r²SCAN on r²SCAN+rVV10 geometries gives a Cl atom (bonded to Al; one of 3 alike) of intact adsorbed AlCl3 on Si(100)-(2×1), with one Cl on each dimer atom (coverage 0.85 per nm²) a ground-state QTAIM charge of Cl of -0.79 e, a q_Bader(Cl) with the core hole (hole charge included) of 0.03 e and a Bader electrons gained by the adsorbate upon core-hole creation (overestimates the charge transfer) of 0.08.
r²SCAN gives Cl on O's site next to interstitial O in alpha-Al2O3 [R-3c] (charge -1, atom: Cl with 4 Al at 2.12 to 2.44 Å and 6 O at 2.56 to 2.72 Å, part of the defect) a Cl Bader charge q (ground state) of -0.90 e.
r²SCAN on r²SCAN+rVV10 geometries gives a Cl atom (bonded to Al, and to Si of the surface) of intact adsorbed AlMe2Cl on bare (0001)-oriented β-Si3N4 surface (adsorbed at a surface density of 0.67 × 10¹⁴ per cm²) (remark: the surface is metastable, as it has a lower form; at best metastable, as a reacted form is lower) a ground-state QTAIM charge of Cl of -0.78 e, a q_Bader(Cl) with the core hole (hole charge included) of -0.04 e and a Bader electrons gained by the adsorbate upon core-hole creation (overestimates the charge transfer) of 0.22.
r²SCAN on r²SCAN+rVV10 geometries predicts that a Cl atom (in BCl2; bonded to B, and to Mo of the surface) of reacted BCl3 (split into BCl2 (on Mo and O) and Cl (on Mo)) on Mo(110), with half a layer of O in threefold hollows (2×1) (coverage 0.89 per nm²) (remark: other products may be lower) has a ground-state QTAIM charge of Cl of -0.69 e, a q_Bader(Cl) with the core hole (hole charge included) of -0.08 e and a Bader electrons gained by the adsorbate upon core-hole creation (overestimates the charge transfer) of 0.42.
r²SCAN on r²SCAN+rVV10 geometries gives a Cl atom (in a molecule with no bond to the surface; bonded to Si; accepting 2 H bonds from O) of intact adsorbed SiMe3Cl on a-SiO2 (4.1 OH/nm²) (adsorbed at a surface density of 0.69 × 10¹⁴ per cm²) (remark: one small patch, and a learned potential made the glass; the surface is metastable, as it has a lower form) a ground-state QTAIM charge of Cl of -0.77 e, a q_Bader(Cl) with the core hole (hole charge included) of -0.01 e and a Bader electrons gained by the adsorbate upon core-hole creation (overestimates the charge transfer) of 0.09.
r²SCAN on r²SCAN+rVV10 geometries gives a Cl atom (in ClGe; bonded to Ge) of reacted GeCl4 (split into ClGe (on Ru) and 3 × Cl (on Ru)) on bare Ru(0001) (coverage 0.99 per nm²) (remark: other products may be lower) a ground-state QTAIM charge of Cl of -0.50 e.
r²SCAN predicts that a Cl_i center in Rh [Fm-3m] (Cl at its preferred site, with 6 Rh in its coordination shell) has a q_Bader(Cl) of -0.41 e and a V_Bader(Cl) of 10.4 Å³.
r²SCAN on r²SCAN+rVV10 geometries predicts that a Cl atom (in Cl3MoO; bonded to Mo, and to Al and Ru of the surface) of reacted MoOCl4 (split into Cl3MoO (on Al and Ru) and Cl (on Al and Ru)) on bare RuAl(110) (coverage 1.00 per nm²) (remark: other products may be lower) has a ground-state QTAIM charge of Cl of -0.67 e, a q_Bader(Cl) with the core hole (hole charge included) of -0.11 e and a Bader electrons gained by the adsorbate upon core-hole creation (overestimates the charge transfer) of 0.57.
r²SCAN on r²SCAN+rVV10 geometries gives a Cl atom (bonded to Si; accepting 2 H bonds from O) of intact adsorbed SiH2Cl2 on amorphous InGaZnO4 with 6.9 OH per nm² (coverage 0.86 per nm²) (remark: one small patch, and a learned potential made the glass; the surface is metastable, as it has a lower form; at best metastable, as a reacted form is lower) a ground-state QTAIM charge of Cl of -0.76 e, a q_Bader(Cl) with the core hole (hole charge included) of 0.01 e and a Bader electrons gained by the adsorbate upon core-hole creation (overestimates the charge transfer) of 0.14.